Computed values

Ti₄P₃ [I4̄3d, No. 220] was studied in r²SCAN, where its ħω_p equals 2.98 eV, its √⟨v_F²⟩ equals 2.92 ×10⁵ m/s and its bulk resistivity × electron mean free path equals 17.1 ×10⁻¹⁶ Ω m².
Within r²SCAN, Nb₈W [I4/mmm, No. 139] is found to have a ħω_p of 7.27 eV, a √⟨v_F²⟩ of 5.34 ×10⁵ m/s, a bulk resistivity × electron mean free path of 5.36 ×10⁻¹⁶ Ω m², a minimum plasma frequency of 6.82 eV, a maximum Drude plasma frequency of 8.08 eV and an electrical resistivity times electron mean free path (ρ·λ) for transport along the best axis of 4.30 ×10⁻¹⁶ Ω m².
PuMo₂Si₂C [P4/mmm, No. 123] was studied in r²SCAN, where its ħω_p equals 2.46 eV, its √⟨v_F²⟩ equals 3.31 ×10⁵ m/s, its bulk resistivity × electron mean free path equals 28.3 ×10⁻¹⁶ Ω m², its minimum plasma frequency equals 2.26 eV, its maximum Drude plasma frequency equals 2.82 eV and its electrical resistivity times electron mean free path (ρ·λ) for transport along the best axis equals 21.8 ×10⁻¹⁶ Ω m².
Within r²SCAN, Rh₄Zn₂GaSn [P4/mmm, No. 123] is found to have a ħω_p of 4.83 eV, a √⟨v_F²⟩ of 9.11 ×10⁵ m/s, a bulk resistivity × electron mean free path of 21.4 ×10⁻¹⁶ Ω m², a minimum plasma frequency of 4.70 eV, a maximum Drude plasma frequency of 4.90 eV and an electrical resistivity times electron mean free path (ρ·λ) for transport along the best axis of 20.9 ×10⁻¹⁶ Ω m².
Nb₄FeSi [P4/mcc, No. 124] was studied in r²SCAN, where its ħω_p equals 1.93 eV, its √⟨v_F²⟩ equals 1.61 ×10⁵ m/s, its bulk resistivity × electron mean free path equals 24.2 ×10⁻¹⁶ Ω m², its minimum plasma frequency equals 1.68 eV, its maximum Drude plasma frequency equals 2.35 eV and its electrical resistivity times electron mean free path (ρ·λ) for transport along the best axis equals 17.6 ×10⁻¹⁶ Ω m².
Pd3Zn5 [Cmmm] was studied in r²SCAN, where its ħω_p equals 6.19 eV, its √⟨v_F²⟩ equals 7.71 ×10⁵ m/s, its bulk resistivity × electron mean free path equals 11.2 ×10⁻¹⁶ Ω m², its minimum plasma frequency equals 5.30 eV, its maximum Drude plasma frequency equals 7.01 eV and its electrical resistivity times electron mean free path (ρ·λ) for transport along the best axis equals 10.1 ×10⁻¹⁶ Ω m².
LaAgO₃ [R3̄c, No. 167] was studied in r²SCAN, where its ħω_p equals 2.24 eV, its √⟨v_F²⟩ equals 3.93 ×10⁵ m/s, its bulk resistivity × electron mean free path equals 42.5 ×10⁻¹⁶ Ω m², its minimum plasma frequency equals 1.98 eV, its maximum Drude plasma frequency equals 2.36 eV and its electrical resistivity times electron mean free path (ρ·λ) for transport along the best axis equals 39.6 ×10⁻¹⁶ Ω m².
LaPt2P2 [P4/nmm] was studied in r²SCAN, where its ħω_p equals 3.81 eV, its √⟨v_F²⟩ equals 6.41 ×10⁵ m/s, its bulk resistivity × electron mean free path equals 22.5 ×10⁻¹⁶ Ω m², its minimum plasma frequency equals 2.66 eV, its maximum Drude plasma frequency equals 4.27 eV and its electrical resistivity times electron mean free path (ρ·λ) for transport along the best axis equals 17.6 ×10⁻¹⁶ Ω m².